DFT results

At the r²SCAN+rVV10 level, MgSn<sub>5</sub>Te<sub>6</sub> (010) [C2/m, #12] (Sn<sub>2</sub>Te<sub>2</sub>-terminated, with MgSnTe<sub>2</sub> beneath) shows a surface energy γ of 0.45 J m-2.

According to r²SCAN, Heusler Ru<sub>2</sub>TiSi (111) (Ru-terminated, with Si beneath) has a vacuum work function of 4.24 eV.

According to r²SCAN+rVV10, the (111) surface of C9H7BrCuN3O2 [P-1] (ending in CNH2Br over CuC4N2H) has a tensile surface stress τ averaged over in-plane directions of 0.2 N/m.

At the r²SCAN level, the (111) surface of Yb2MgS4 [Fd-3m] (ending in half a plane of Yb over Mg) shows a tensile surface stress τ averaged over in-plane directions of -0.1 N/m.

According to r²SCAN with HSE06 band edges, a Ga-site vacancy in ordered In<sub>0.125</sub>Ga<sub>0.875</sub>As [F-43m, #216] (24g site at (0.0, 0.25, 0.25), under growth conditions most favorable to the defect) has a ΔE<sub>f</sub>(q = +1) with the Fermi energy at the VBM of 1.97 eV, a ΔE<sub>f</sub>(q = 0) with the Fermi energy at the VBM of 2.57 eV, a ΔE<sub>f</sub>(q = -2) with the Fermi energy at the VBM of 3.57 eV and a ΔE<sub>f</sub>(q = -3) with the Fermi energy at the VBM of 4.28 eV.

According to r²SCAN with HSE06 band edges, a Ni dopant on a Li site in LiAlSi<sub>2</sub>O<sub>6</sub> [C2/c, #15] (under the most favorable growth conditions for the defect) (remark: further charges may be stable) has a ΔE<sub>f</sub>(q = +3) with the Fermi energy at the VBM of -2.35 eV, a ΔE<sub>f</sub>(q = +2) with the Fermi energy at the VBM of -2.99 eV, a ΔE<sub>f</sub>(q = +1) with the Fermi energy at the VBM of -2.69 eV, a ΔE<sub>f</sub>(q = 0) with the Fermi energy at the VBM of 1.87 eV, a ΔE<sub>f</sub>(q = -1) with the Fermi energy at the VBM of 8.00 eV and a ΔE<sub>f</sub>(q = -2) with the Fermi energy at the VBM of 14.46 eV.

According to r²SCAN, the (011) surface of LaVO4 [P21/c] (ending in O over O and LaV, from the bulk band edges) has an electron affinity of 3.57 eV.

At the r²SCAN level, the (10-11) surface of BaPd5 [P6/mmm] (ending in half a plane of Pd over Pd and BaPd2) shows a vacuum work function of 3.96 eV.

According to HSE, a Cu-site vacancy in CuGaTeS [Cc, #9] has an acceptor ionization energy (−1/0) of 0.04 eV and a trap depth E<sub>c</sub> − E<sub>t</sub> (−1/0) of 1.59 eV.

According to r²SCAN+rVV10, the (10-12) surface of BaAgP [P63/mmc] (ending in AgP over 2 Ba) has a tensile surface stress τ averaged over in-plane directions of 0.2 N/m.

According to r²SCAN with HSE06 band edges, Ge on P's site in SrP2 [P21/c] (site 4e at 0.43 0.6 0.28) has a trap level E<sub>t</sub> − E<sub>v</sub> (0/+1) of 0.29 eV, a donor ionization energy (0/+1) of 1.16 eV, an acceptor ionization energy (−1/0) of 0.75 eV and a trap depth E<sub>c</sub> − E<sub>t</sub> (−1/0) of 0.70 eV.

At the HSE level, antimony selenoiodide [P2<sub>1</sub>/m, #11] shows a computed band gap energy E<sub>g</sub> of the free-standing monolayer of 1.93 eV.